Simulation summary

## 4H-carborundum, zinc interstitial, 4H polytype, neutral
r²SCAN results
on-site force constant of Zn along the softest direction: 4.9 eV/Å²
on-site force constant of Zn along the intermediate principal axis: 15.2 eV/Å²
on-site force constant of Zn along the stiffest direction: 36.0 eV/Å²